{"formula": "PbCd2S3", "sg": "C2/c", "xc": "r²SCAN50", "calculated minimum direct band gap [eV]": 4.012}
{"formula": "WPtNi2Al4", "sg": "R3m", "xc": "r²SCAN+rVV10", "volume [Å³/atom]": 13.2}
{"formula": "BaBiAsO6", "sg": "P312", "xc": "r²SCAN", "volume [Å³/atom]": 15.5}
{"formula": "ScIn3S6", "sg": "R-3", "case": "(10-10)-plane biaxial strain: -1%", "xc": "r²SCAN", "volume [Å³/atom]": 21.8}
{"formula": "Fe3GaC2", "sg": "P63/mmc", "xc": "GGA-PBEsol", "remark": "doubtful: two programs disagree under PBEsol", "ΔE_f [eV/atom]": 0.03}
{"formula": "VRh", "sg": "Pmma", "case": "on the lattice of NbRh", "xc": "r²SCAN", "magnetization M [μ_B/atom]": 0.84}
{"formula": "MgSc2ZrO", "sg": "P4/mmm", "xc": "mBEEF", "density of states within about 0.2 eV of the Fermi energy [states/eV per atom]": 0.632}
{"formula": "TiFePd2", "sg": "I4/mmm", "xc": "GGA-PBEsol", "ΔE_f [eV/atom]": -0.42}
{"formula": "MnCuS2", "sg": "R-3m", "xc": "GGA-PBEsol", "density of states within about 0.2 eV of the Fermi energy [states/eV per atom]": 0.347, "average Fermi velocity [10⁵ m/s]": 2.589, "spin polarisation in the vicinity of the Fermi level [%]": -54.65, "maximum site-projected spin moment [μB]": 1.986, "μ_orb of the most magnetic element [μB]": 0.013}
{"formula": "V2Co3", "sg": "Cmcm", "xc": "GGA-PBEsol", "density of states within about 0.2 eV of the Fermi energy [states/eV per atom]": 1.227, "arithmetic mean of the Voigt and Reuss shear moduli [GPa]": 56.85, "isotropic Young's modulus in the Voigt–Reuss–Hill (VRH) scheme [GPa]": 158.0, "ν_VRH": 0.390, "longitudinal sound speed in the polycrystalline material [km s⁻¹]": 6.130, "polycrystalline shear wave velocity [km s⁻¹]": 2.606}
{"formula": "Pd8Zn2P", "sg": "C2/m", "xc": "GGA-PBEsol", "density of states within about 0.4 eV of the Fermi energy [states/eV per atom]": 0.473}
{"formula": "MgCu2PbSe4", "sg": "I-4", "xc": "SCAN+rVV10", "remark": "doubtful: it includes the strain energy of another functional's geometry", "ΔE_f [eV/atom]": -0.49}
{"formula": "Fe7Pt", "sg": "Cmmm", "case": "+1% biaxial strain in the (010) plane", "xc": "PET-OMat-S (machine-learned potential)", "strain energy [meV/atom]": 2.424, "avg. in-plane stress (+ = tension) [GPa]": 3.041}
{"formula": "Pt5Au", "sg": "Cmmm", "xc": "r²SCAN", "reflectance (589 nm) [%]": 75.48, "index of refraction at 589 nm": 1.971, "k (589 nm)": 4.830, "index of refraction at 193 nm": 1.558, "k (193 nm)": 1.251}
{"formula": "Fe3In2B2", "sg": "Cmmm", "case": "↑↓↑↓ spin stacking of (100) planes", "xc": "GGA-PBEsol", "volume [Å³/atom]": 11.7}
{"formula": "CaMn2O3", "sg": "Immm", "xc": "PET-OMat-S (machine-learned potential)", "B_0 [GPa]": 127}
{"formula": "Ni2AgSn6", "sg": "C2/m", "case": "(001)-plane biaxial strain: +1.5%", "xc": "vdW-DF-cx", "density of states within about 0.2 eV of the Fermi energy [states/eV per atom]": 0.476}
{"formula": "6R-TaSe2", "sg": "R3m", "case": "-0.5% strain applied along the [11-20] axis", "xc": "HSE06+D3(BJ)", "density of states within about 0.2 eV of the Fermi energy [states/eV per atom]": 0.437, "strain energy [meV/atom]": 0.303, "stress along the uniaxial loading direction (positive for tension) [GPa]": -0.856}
{"formula": "La4Y4SnGe3S2", "sg": "Amm2", "xc": "r²SCAN", "ρ [g/cc]": 5.330, "average distance from each atom to its closest neighbor [Å]": 2.805, "lattice parameter a [Å]": 7.084, "b lattice parameter [Å]": 7.082, "lattice parameter c [Å]": 16.30, "⟨d_NN⟩ (S site, 4-fold coordination) [Å]": 2.511}
{"formula": "MgLa2ZrO6", "sg": "R-3", "case": "+1.5% biaxial (0001) strain at constant perpendicular cell length", "xc": "GAM", "direction-averaged hole mass m_h (harmonic mean) [m₀]": 1.205, "strain energy [meV/atom]": 5.174, "avg. in-plane stress (+ = tension) [GPa]": 4.939}
{"formula": "C6H3F5O3Se", "sg": "P-1", "case": "P = 1.5 GPa", "xc": "HSE06+D3(BJ)", "volume [Å³/atom]": 10.7}
{"formula": "Hf5Si3", "sg": "P63/mcm", "xc": "r²SCAN", "volume [Å³/atom]": 18.3}
{"formula": "MgCd5S2Te4", "sg": "P3m1", "xc": "TASK", "direction-averaged hole mass m_h (harmonic mean) [m₀]": 0.398}
{"formula": "Mo8Ni", "sg": "I4/mmm", "xc": "SevenNet-0 (machine-learned potential)", "B_0 [GPa]": 245}